Simulation summary

Calculations on Ta segregant at the coincidence interface between Ir(111) and β-Si3N4(0001) (one solute atom per 1.60 nm², with Si3N4 strained 3.2% and 3.2% to fit a 25:3 surface-cell match at 30° rotation) with r2SCAN (remark: this method missed its lab check; an idealized interface, with no sites tried inside the Si3N4; the fracture surfaces are metastable) yield a Δ(2γ_int) per solute atom in the Rice-Wang model, solute on the Ir fracture surface (negative = embrittling) of 0.44 eV and an areal change in interface separation energy caused by the solute, solute left on the Ir surface of 0.04 J/m². With r²SCAN+rVV10, we obtain for the band of the bend of OH bonded to three Ti (6 modes per cell) at the reacting site before the step O-H* + MoO2Cl2 → O-MoO2Cl* + HCl on TiN(111) with one monolayer of O continuing the lattice at the next N sites, every third O carrying H (simulation cell of 0.9 nm²) (remark: such values missed their lab check in r2SCAN+rVV10; an idealized termination; less sure, as it couples to atoms that were held) a lower end of the band's harmonic frequency range of 618 cm-1 and a ν̃_harm of the band's highest-wavenumber component of 640 cm-1. Calculations on the point defect Ta_i in α-Al2O3 (space group R-3c) (N↑ − N↓ equivalent to 1 μB at q = 0 and 2 μB at q = -1, higher-lying local minimum at q = 0) with r2SCAN (remark: one charge is never the lowest (negative U); the spin is unsure; one vibration describes it poorly; from an extrapolated curve; such values missed their lab check) yield a Huang–Rhys factor on the q = -1 potential energy surface, starting from the q = 0 structure of 46. With r²SCAN+rVV10, we obtain for the band of the C-H stretch of CH3 bonded to N (the lower in wavenumber of 2 such; 2 modes per cell) at the reacting site before the step NMe2* + H* → HNMe2 (earlier: HNMe2 dissociates at a bond to H) on bare Rh(111) surface (simulation cell of 1.0 nm²) a ⟨d⟩ of the stretching bonds of 1.106 angstrom and a Cartesian interatomic force constant along the bond of 25.5 eV/Å². With PBEsol at r²SCAN's lattice, we obtain for the H_i–Ag_Cd pair in CdTe (charge 0, C3v symmetry, local vibrational mode: the 2nd highest of 2, a bend or wag of H across its bonds to Te and Ag, 2-fold degenerate) a harmonic frequency calculated in the 64-atom host supercell with one k-point of 401 cm-1. Calculations on the point defect Li_Al in ordered Ga0.25Al0.75P (space group P-43m) (atomically ordered alloy) with DD-RSH-CAM yield a minimum Li–P interatomic distance in charge state -2 of 2.38 angstrom and a Li dopant offset from the lattice site at q = -2 of 0.00 angstrom. With LAK with a full core hole on r²SCAN geometries, we obtain for a hydroxyl's O at interstitial H (charge +1) in amorphous In-Ga-Zn-O (In:Ga:Zn = 10:1:1) (remark: such values missed their lab check; a learned potential made the glass; some sites aren't minima in HSE06; some sites include a lasting rearrangement of the glass) a 1σ scatter of the O K-edge XAS center-of-gravity shift over 28 sites of 0.22 eV, an O K-edge XAS centroid shift versus the same atom in the defect-free cell, averaged over 6 sites with 2 In neighbours of 0.99 eV, a shift of the intensity-weighted mean energy of the oxygen K-edge absorption from the same atom's defect-free value, averaged across the 7 sites where the absorber is bound to 2 In and 1 Zn of 0.98 eV and an O K-edge XAS centroid shift versus the same atom in the defect-free cell, averaged over 13 sites with 3 In neighbours of 1.02 eV. With r²SCAN with a full core hole, we obtain for the O atom (of those within 4 Å) whose 1s level changes most at an O vacancy (charge +2) in amorphous In-Ga-Zn-O (In:Ga:Zn = 3:2:1) (remark: such values missed their lab check; a learned potential made the glass; some sites aren't minima in HSE06; some sites include a lasting rearrangement of the glass) a photon energy at which the O K-edge absorption cross-section rises to 0.25 Mb (mean of the 3 sites where the absorber is bonded to 3 In, 1 eV broadening, calibrated on the experimental ZnO peak) of 530.83 eV, an O K-edge absorption onset averaged over the 4 sites bonded to 3 In and 1 Ga (0.25 Mb threshold, 1 eV broadening, calibrated to the measured ZnO peak) of 531.92 eV, a photon energy at which the O K-edge absorption cross-section rises to 0.25 Mb (mean of the 3 sites where the absorber is bonded to 4 In, 1 eV broadening, calibrated on the experimental ZnO peak) of 531.14 eV, an O K-edge absorption onset averaged over the 3 sites bonded to 1 In and 2 Ga (0.25 Mb threshold, 1 eV broadening, calibrated to the measured ZnO peak) of 532.40 eV, an O K-edge onset for O bonded to 1 In + 1 Ga + 1 Zn (σ = 0.25 Mb, 1 eV broadening, calibrated to expt. ZnO peak, avg. of 5 sites) of 531.90 eV and an O K-edge onset for O bonded to 1 In + 1 Ga + 2 Zn (σ = 0.25 Mb, 1 eV broadening, calibrated to expt. ZnO peak, avg. of 3 sites) of 532.06 eV.